DFT results

Within DFT (r2SCAN), Cu7TlP16 (#1) is found to have a net moment of 0.00 μB per atom.
Within DFT (r2SCAN), a neutral O vacancy in NdCu2Mn5O12 (Immm) (remark: 4f moments left out) is found to have a change of the net moment by a vacancy of 2 μB.
Within DFT (r2SCAN), ScTi2N2 (01-12) (#164) is found to have a work function of 3.08 eV.
Within DFT (r2SCAN), ZnSc4N3 (#194) (remark: with most of the surface rearranged) is found to have an elongation of the equilibrium shape of 1.18, a flatness of the equilibrium shape of 1, a share of the equilibrium shape on its main form of face of 63 %, a mean surface energy of the equilibrium shape of 1.40 J/m² and a formation energy of a 5 nm particle of -1.508 eV per atom.
LiSb2(PO4)3 (#14) was studied in r2SCAN+rVV10, where its calculated least direct gap equals 3.29 eV.
MnAlCl6 (#1) was studied in r2SCAN+rVV10, where its net moment equals 0.00 μB per atom.
Sr24Hf6O35Te (#1) was studied in hybrid DFT (HSE06), where its calculated band gap equals 4.03 eV.
LuNbC2 (#166) was studied in DFT (r2SCAN), where its energy of formation equals -0.68 eV per atom.